At the DFT-HSE06 level, triclinic La$_3$AuS$_6$ (P$\bar{1}$, #2) (-3.6% biaxial strain in the (001) plane, other dimensions held) shows a calculated direct gap E$_g$,dir of 1.914 eV, a strain energy per atom of 36.20 meV per atom and a mean biaxial stress (tension positive) of -6.740 GPa.

At the DFT-PBEsol level, stannite Zn$_2$CuInS$_4$ shows a mean atomic volume of 20.0 A^3/atom.

At the DFT-PBEsol level, VMnIrNi (Pmmm) (+2% uniaxial strain along [100]) (remark: doubtful; without LO-TO splitting) shows an ω$_{max}$(Γ) of 263 cm^-1.

According to DFT-HSE06, Sc2Ru3Pt (R-3m) (remark: without LO-TO splitting) has an ω$_{max}$(Γ) of 295 cm^-1.

According to mBEEF, Ca2YS3 (P-3m1) (+1.5% uniaxial strain along [0001]) has a density of states N(E) averaged over approximately E$_F$ ± 0.2 eV of 0.228 states/eV per atom, a strain energy per atom of 1.618 meV per atom and a stress along the uniaxial loading direction (positive for tension) of 1.397 GPa.

At the LDA (VWN) level, Ca2STe (P4/mmm) shows a calculated energy gap of 1.66 eV.

According to DFT-HSE06, hexagonal SrMgAl$_4$ (P6/mmm, #191) (+2% uniaxial strain along [11-20], other dimensions held) has a density of states N(E) averaged over approximately E$_F$ ± 0.2 eV of 0.401 states/eV per atom.

According to MS-PBEl, monoclinic indium niobate (InNbO$_4$) (P2/c, #13) has a calculated energy gap of 3.57 eV.